DFT results

Compound; Functional; d_reactant(Ti-O), leaving ligand [Å]; Total Wiberg-Mayer bond order to the leaving ligand; Relaxed bond stiffness (inverse compliance) of the bond being cleaved [N/m]; q_Bader(leaving ligand) in the reactant [e]; Vertical electronic dissociation energy (unrelaxed fragments) [kJ mol⁻¹]
the gas-phase reaction TiCp2(OtBu)2 → TiCp2(OtBu) + OtBu; PBE0-D3(BJ); 1.829; 0.91; 238; -0.59; 335
gas-phase reaction TiF3(OH) → TiF3 + OH; PBE0-D3(BJ); 1.766; 1.08; 388; -0.54; 474